tetragonal In7P2As2Sb3 (I-4m2), Bi incorporated on the Sb sublattice (site 1 of 2), 1 in 6 / vdW-DF2 / energy of substitution: 0.31 eV